DFT-PBEsol gives Zr₃VCo₂ in Fmm2 (remark: doubtful: the cell and its end members may not have kept one structure) an energy relative to the composition-weighted average of V₂Co and Zr₂Co in their I4/mcm forms of 87.06 meV atom⁻¹.